Within rev-vdW-DF2, AlH(CH3)Cl on Al-terminated NiAl(100) (remark: this method missed its lab check on binding energies) is found to have a harmonic Gibbs free energy of adsorption at 10 Pa and 200 °C of -1.19 eV, a harmonic Gibbs free energy of adsorption at 10 Pa and 300 °C of -0.92 eV and a harmonic Gibbs free energy of adsorption at 10 Pa and 400 °C of -0.66 eV.
CH3I adsorbed on Al-terminated Ni2Al3(10-11) was studied in optB88-vdW//rev-vdW-DF2 (remark: the same calculation in rev-vdW-DF2 missed its lab check on binding energies), where its harmonic Gibbs free energy of adsorption at 10 Pa and 200 °C equals 0.35 eV, its harmonic Gibbs free energy of adsorption at 10 Pa and 300 °C equals 0.56 eV and its harmonic Gibbs free energy of adsorption at 10 Pa and 400 °C equals 0.77 eV.